Calculated properties

[CCSD(T)//ωB97X-D3(BJ)] gas-phase dissociative ionization e⁻ + Si(OH)3(OMe) → Si(OH)3 + OCH3⁺ (rearranged) + 2 e⁻ (remark: not checked against measurements): thermodynamic threshold energy at 0 K = 12.55 eV
[r2SCAN-D4//ωB97X-D3(BJ)] gas-phase DEA reaction TaOBr + e⁻ → TaBr + O⁻ (remark: not checked against measurements; a ground state's spin is unsure): thermodynamic threshold energy at 0 K = 6.94 eV
[PBE0-D3(BJ)//ωB97X-D3(BJ)] the gas-phase dissociative ionization e⁻ + InMe3(thf) → InMe2(thf)⁺ + CH3 + 2 e⁻, thf: tetrahydrofuran (remark: not checked against measurements): thermodynamic threshold energy at 0 K = 7.53 eV
[ωB97M-V//ωB97X-D3(BJ)] the gas-phase dissociative electron attachment e⁻ + CF2=CFCH=CH2 → CH2CCFCF2 + H⁻, parent molecule: 1,1,2-trifluoro-1,3-butadiene (remark: not checked against measurements): thermodynamic threshold energy at 0 K = 3.69 eV
[CCSD(T)//ωB97X-D3(BJ)] the gas-phase ion-pair formation e⁻ + SeO(OH) → SeO⁺ + OH⁻ + e⁻ (remark: not checked against measurements): thermodynamic threshold energy at 0 K = 10.67 eV
[B2GP-PLYP-D3(BJ)//ωB97X-D3(BJ)] gas-phase dissociative electron attachment e⁻ + SiMe3(NH2) → SiMe2(NH2)⁻ + CH3 (remark: not checked against measurements): thermodynamic threshold energy at 0 K = 3.12 eV
[ωB97M-V//ωB97X-D3(BJ)] gas-phase dissociative ionization e⁻ + La(iPr-fmd)2 → La(iPr-fmd) + iPr-fmd⁺ (rearranged) + 2 e⁻, iPr-fmd: N,N'-diisopropylformamidinato (remark: not checked against measurements; a ground state's spin is unsure): thermodynamic threshold energy at 0 K = 10.28 eV
[PBE0-D3(BJ)//ωB97X-D3(BJ)] the gas-phase ion-pair formation e⁻ + nBu → CH3CH2CH2CH⁺ (rearranged) + H⁻ + e⁻, parent molecule: butyl radical (remark: not checked against measurements): thermodynamic threshold energy at 0 K = 10.12 eV
[B2GP-PLYP-D3(BJ)//ωB97X-D3(BJ)] polar dissociation of an isolated Mo(CO)₃(PH₃) molecule to Mo(CO)₂(PH₃)⁻ and CO⁺ by electron impact (remark: not checked against measurements): thermodynamic threshold energy at 0 K = 15.00 eV
[r2SCAN-D4//ωB97X-D3(BJ)] dissociative electron ionisation of an isolated Ir(CO)(NH₃) molecule into Ir(NH₃)⁺, neutral CO and 2 outgoing electrons (remark: not checked against measurements): thermodynamic threshold energy at 0 K = 10.84 eV
[CCSD(T)//ωB97X-D3(BJ)] gas-phase dissociative ionization e⁻ + YCl2(OEt) → YCl2⁺ + OEt + 2 e⁻ (remark: not checked against measurements; a structure keeps a stray imaginary mode): thermodynamic threshold energy at 0 K = 11.80 eV
[PBE0-D3(BJ)//ωB97X-D3(BJ)] reaction MoCl₂(NH₂)(g) + e⁻ → MoCl(NH₂)⁺(g) + Cl(g) + 2e⁻ (remark: not checked against measurements): thermodynamic threshold energy at 0 K = 11.85 eV
[B2GP-PLYP-D3(BJ)//ωB97X-D3(BJ)] gas-phase dissociative ionization e⁻ + GaMe2F → GaMe2⁺ + F + 2 e⁻ (remark: not checked against measurements): thermodynamic threshold energy at 0 K = 11.71 eV
[ωB97M-V//ωB97X-D3(BJ)] reaction CoF(CO)(g) + e⁻ → Co(CO)⁺(g) + F(g) + 2e⁻ (remark: not checked against measurements; unsure, as CCSD(T) disagrees): thermodynamic threshold energy at 0 K = 12.14 eV
[ωB97M-V//ωB97X-D3(BJ)] gas-phase dissociative electron attachment e⁻ + Si(OMe)3(StBu) → Si(OMe)2(StBu) + OCH3⁻ (remark: not checked against measurements): thermodynamic threshold energy at 0 K = 3.75 eV
[ωB97M-V//ωB97X-D3(BJ)] gas-phase dissociative ionization e⁻ + InMe(OH) → InMe⁺ + OH + 2 e⁻ (remark: not checked against measurements): thermodynamic threshold energy at 0 K = 9.84 eV
[PBE0-D3(BJ)//ωB97X-D3(BJ)] gas-phase dissociative ionization e⁻ + PCl2(NHtBu) → PCl(NHtBu)⁺ + Cl + 2 e⁻ (remark: not checked against measurements): thermodynamic threshold energy at 0 K = 10.07 eV
[PBE0-D3(BJ)//ωB97X-D3(BJ)] gas-phase DEA reaction ClF₄ + e⁻ → ClF₃ + F⁻ (remark: not checked against measurements): thermodynamic threshold energy at 0 K = -2.48 eV
[ωB97M-V//ωB97X-D3(BJ)] gas-phase dissociative ionization e⁻ + ZrF(NMe2)2 → Zr(NMe2)2 + F⁺ + 2 e⁻ (remark: not checked against measurements; a ground state's spin is unsure; spin-contaminated): thermodynamic threshold energy at 0 K = 24.35 eV
[r2SCAN-D4//ωB97X-D3(BJ)] the gas-phase dissociative ionization e⁻ + SiMe2Cl → SiMeCl + CH3⁺ + 2 e⁻ (remark: not checked against measurements): thermodynamic threshold energy at 0 K = 12.66 eV
[ωB97M-V//ωB97X-D3(BJ)] gas-phase dissociative electron attachment e⁻ + Ta(NtBu)(NH2) → Ta(NH2)⁻ + NtBu (remark: not checked against measurements): thermodynamic threshold energy at 0 K = 5.56 eV
[r2SCAN-D4//ωB97X-D3(BJ)] reaction MoF₅Cl(g) + e⁻ → MoF₅⁺(g) + Cl⁻(g) + e⁻ (remark: not checked against measurements): thermodynamic threshold energy at 0 K = 8.63 eV
[PBE0-D3(BJ)//ωB97X-D3(BJ)] EI fragmentation Co(CO)₂(NO)(NH₃) + e⁻ → [CO]⁺ + Co(CO)(NO)(NH₃) + 2e⁻ (gas phase) (remark: not checked against measurements): thermodynamic threshold energy at 0 K = 15.25 eV
[r2SCAN-D4//ωB97X-D3(BJ)] EI fragmentation ZrCl₂(OH)₂ + e⁻ → [OH]⁺ + ZrCl₂(OH) + 2e⁻ (gas phase) (remark: not checked against measurements): thermodynamic threshold energy at 0 K = 18.28 eV
[PBE0-D3(BJ)//ωB97X-D3(BJ)] dissociative ionization of gaseous WOF₄(AsH₃) into WOF₃(AsH₃) + F⁺ + 2 e⁻ by electron impact (remark: not checked against measurements): thermodynamic threshold energy at 0 K = 22.45 eV
[ωB97M-V//ωB97X-D3(BJ)] the gas-phase dissociative ionization e⁻ + SbFBr → SbF + Br⁺ + 2 e⁻ (remark: not checked against measurements): thermodynamic threshold energy at 0 K = 14.43 eV
[B2GP-PLYP-D3(BJ)//ωB97X-D3(BJ)] the gas-phase ion-pair formation e⁻ + Mg(SH) → Mg⁺ + SH⁻ + e⁻ (remark: not checked against measurements): thermodynamic threshold energy at 0 K = 7.37 eV
[B2GP-PLYP-D3(BJ)//ωB97X-D3(BJ)] gas-phase dissociative ionization e⁻ + GeMe2(NH2)2 → GeMe2(NH2) + NH2⁺ + 2 e⁻ (remark: not checked against measurements): thermodynamic threshold energy at 0 K = 14.79 eV
[B2GP-PLYP-D3(BJ)//ωB97X-D3(BJ)] reaction SiBr₂I₂(g) + e⁻ → SiBrI₂⁺(g) + Br⁻(g) + e⁻ (remark: not checked against measurements): thermodynamic threshold energy at 0 K = 7.64 eV
[r2SCAN-D4//ωB97X-D3(BJ)] gas-phase DEA channel NiCl(NH₂) + e⁻ → NiCl⁻ + NH₂ (remark: not checked against measurements; a ground state's spin is unsure): thermodynamic threshold energy at 0 K = 1.80 eV
[ωB97M-V//ωB97X-D3(BJ)] gas-phase dissociative electron attachment e⁻ + Si(nBu)F2 → SiF2 + nBu⁻ (remark: not checked against measurements): thermodynamic threshold energy at 0 K = 1.52 eV
[PBE0-D3(BJ)//ωB97X-D3(BJ)] polar dissociation of an isolated Ir(OH)₂ molecule to Ir(OH)⁺ and OH⁻ by electron impact (remark: not checked against measurements; a ground state's spin is unsure): thermodynamic threshold energy at 0 K = 11.00 eV